epsilon-iron monosilicide in P2₁3, No. 198 was studied in PBE0, where its calculated largest spacing between adjacent energy levels near the Fermi level equals 2.284 eV and its calculated energy separation between the highest filled and lowest empty states equals 2.284 eV. When it is measured, the band gap is 0.06 eV (B20, approximate value). Mg substituting for Sb (site 4 of 4) in a sheet of Sb4AsTe4Br (25% Mg) was studied in PBE, where its calculated largest spacing between adjacent energy levels near the Fermi level equals 0.748 eV and its calculated energy separation between the highest filled and lowest empty states equals 0.000 eV.